DFT results

With optPBE-vdW, we obtain for the (101) tetragonal V5W4Cr surface (P4/mmm, #123) (d_slab = 11.8 Å) a density of states within about 0.2 eV of the Fermi energy of 0.929 states/eV per atom.

With vdW-DF3-opt2, we obtain for tetragonal CaIn2Bi (P4/mmm, #123) a density of states within about 0.4 eV of the Fermi energy of 0.462 states/eV per atom.

Calculations on a (110)-oriented slab of Ag3CuAl2 (thickness: approx. 9 Å, indexing: ordered cell, substitution: Au for outermost Ag) with r²SCAN yield an electron work function of 4.50 eV.

Calculations on a substitutional lutetium impurity at the niobium site (next to 5 Au and 9 Nb) in tetragonal Nb3Au2 (I4/mmm, #139) (1 out of 15) with HSE yield an energy of substitution of -0.05 eV.